Cu2 Ga1 In1 O4 [C2/m] (uniaxially strained by +1% along [001]) was studied in DFT-r2SCAN, where its distance from Ga to its farthest first-shell neighbor equals 2.033 Å and its average transverse strain equals -0.249 %. Within HSE06@PBE, Ga5AlP5As [Cm] (-0.5% biaxial strain in the (001) plane) is found to have a calculated band gap of 1.20 eV.